Simulation summary

PET-OMAD-S (machine-learned potential) predicts that Ca3PdGa3Ge2 in P-62m (+3% biaxial strain in (0001), no Poisson relaxation) has an energy relative to the unstrained cell of 14.63 meV/atom and a mean in-plane stress, positive in tension of 3.620 GPa. non-SCC DFTB (tight binding) predicts that β-cristobalite SiO2 in I-42d (biaxial ε∥ = +2.4%, (100) plane) has an energy relative to the unstrained cell of 5.999 meV/atom and a mean in-plane stress, positive in tension of 2.782 GPa. PET-OMAD-S (machine-learned potential) predicts that TiVGe2 in Pmm2 (+3% biaxial strain in the (100) plane) has an energy relative to the unstrained cell of 17.66 meV/atom and a mean in-plane stress, positive in tension of 6.912 GPa. PET-OMat-S (machine-learned potential) gives Fe2CoPd in Cmmm (biaxial ε∥ = +0.5%, (001) plane) an energy relative to the unstrained cell of 0.453 meV/atom and a mean in-plane stress, positive in tension of 1.157 GPa. r2SCAN meta-GGA predicts that InGaB2As4 in P1 (+1.5% biaxial strain in (001), no Poisson relaxation) has an energy relative to the unstrained cell of 5.519 meV/atom and a mean in-plane stress, positive in tension of 3.023 GPa. GGA-PBEsol predicts that TlGaF6 in R-3 (biaxial ε∥ = +3%, (0001) plane) has an energy relative to the unstrained cell of 1.637 meV/atom and a mean in-plane stress, positive in tension of 0.712 GPa. EAM (force field) predicts that TiTa4Fe5 in P4/mmm (+2.4% biaxial strain in (001), no Poisson relaxation) has an energy relative to the unstrained cell of 16.83 meV/atom and a mean in-plane stress, positive in tension of 7.732 GPa. PET-MAD-S 1.6 (machine-learned potential) gives TiRh in P4/mmm ([001] axis strained by +3%, remaining dimensions unchanged) an energy relative to the unstrained cell of 8.902 meV/atom and a uniaxial stress, positive in tension of 6.564 GPa. rVV10 predicts that C7H11NO5 in P-1 (-1% uniaxial strain parallel to [010]) has an energy relative to the unstrained cell of 0.045 meV/atom and a uniaxial stress, positive in tension of -0.170 GPa. r2SCAN+D3(BJ) predicts that Bi3SbSe2Te4 in Pm (biaxial ε∥ = -2%, (010) plane) has an energy relative to the unstrained cell of 5.630 meV/atom and a mean in-plane stress, positive in tension of -1.443 GPa. PET-OMat-S+D3(BJ) (machine-learned potential) gives ordered ZrS0.2Se1.8 in P3m1 (biaxial ε∥ = -1%, (0001) plane) an energy relative to the unstrained cell of 1.916 meV/atom and a mean in-plane stress, positive in tension of -1.306 GPa. r2SCAN meta-GGA gives AgC2N3 in Cmcm (+2% uniaxial strain parallel to [001]) an energy relative to the unstrained cell of 0.640 meV/atom and a uniaxial stress, positive in tension of 0.767 GPa. GGA-PBEsol gives Cd6S2SeTe3 in P3m1 (biaxial ε∥ = -1.6%, (10-10) plane) an energy relative to the unstrained cell of 3.432 meV/atom and a mean in-plane stress, positive in tension of -1.101 GPa. CHGNet 0.3.0 (machine-learned potential) predicts that Ba2MnP2O8 in C2/m (biaxial ε∥ = -0.8%, (001) plane) has an energy relative to the unstrained cell of 0.765 meV/atom and a mean in-plane stress, positive in tension of -0.930 GPa. PET-MAD-S 1.6+D3(BJ) (machine-learned potential) gives HfZr2Se6 in P-31c (biaxial ε∥ = +1%, (0001) plane) an energy relative to the unstrained cell of 2.019 meV/atom and a mean in-plane stress, positive in tension of 1.283 GPa. PET-OMat-S (machine-learned potential) predicts that Cs2U2O7 in C2/m (biaxial ε∥ = +0.75%, (001) plane) has an energy relative to the unstrained cell of 1.248 meV/atom and a mean in-plane stress, positive in tension of 1.281 GPa.